First-principles data

an adatom of Si on free-standing monolayer 1T-PtSe2
functional: HSE06
remark: the same atoms are lower as another defect; such sites, shapes and spins missed their lab check
Bader charge of Si for the defect in charge state -1: 2.11 e